DFT results

Formula, Symmetry, Case, Theory, Remark, Result
Be2Ge2P3Sb, C2, constrained to the Be2Ge2P3As lattice, HSE06 hybrid DFT, -, calculated minimum direct band gap 1.286 eV
Ga3Al5PAs7, Pm, uniaxially strained by -0.8% along [001], HSE06 hybrid DFT, -, calculated minimum direct band gap 1.907 eV; total energy per atom referenced to zero strain 0.673 meV/atom; stress along the uniaxial loading direction (positive for tension) -1.128 GPa
MgCd2Zn4Te7, R3m, -0.75% (0001) biaxial strain, HSE06 hybrid DFT, -, calculated minimum direct band gap 1.768 eV
PbTiO3, P21/m, -, HSE06 hybrid DFT, -, calculated minimum direct band gap 4.076 eV
AlSeCl, Pmmn, -, HSE06+D3, -, calculated minimum direct band gap 2.327 eV
Hg3Mg5S7Se, P3m1, -, PBE0@PBE, -, calculated minimum direct band gap 2.201 eV
C32H34N2O2S2, P-1, at 1.5 GPa, DD-PBE0, -, calculated minimum direct band gap 2.282 eV
SnBiSe3, R-3, +1.6% (0001) biaxial strain, HSE06+D3, -, calculated minimum direct band gap 0.525 eV; total energy per atom referenced to zero strain 3.882 meV/atom; direction-averaged in-plane stress σ_ip (positive for tension) 1.297 GPa
Cd5ZnSSe5, P3m1, -, HSE06 hybrid DFT, -, calculated minimum direct band gap 1.563 eV; reciprocal of the direction-averaged inverse hole effective mass 0.340 m_e
Pb2Li2STeF2, P4mm, -, DFT-LDA, -, calculated minimum direct band gap 1.135 eV
C4H5I3O3, P-1, at 6 GPa, PBEsol+D3(BJ), -, calculated minimum direct band gap 1.552 eV
Hg3ZnSe3Te, Pm, -, HSE06 hybrid DFT, -, calculated minimum direct band gap 0.335 eV
SnIBr2, C2/m, "under biaxial strain of -3% in the (001) plane, other dimensions fixed", evGW0@r2SCAN, -, calculated minimum direct band gap 4.533 eV
InPO, C2/m, -, HSE06+D3(BJ), -, calculated minimum direct band gap 1.919 eV
GaAl4N5, I4/m, uniaxially strained by -4.5% along [100], DD-r2SCANH, -, calculated minimum direct band gap 6.173 eV
HfW2S8, P-3m1, -, HSE06+D3, doubtful: it relaxed to a cell whose proportions differ from the given one's by over 8%, calculated minimum direct band gap 1.459 eV